Simulation summary

Crystal	Symmetry	Method	Remark	Enthalpy of mixing ΔH_mix from the Cmmm end members Ta2RuCo5 and Ta2RuNi5 [meV per atom]
Ni3Co2RuTa2	Amm2	rev-vdW-DF2	doubtful: it includes the strain energy of another functional's geometry	0.206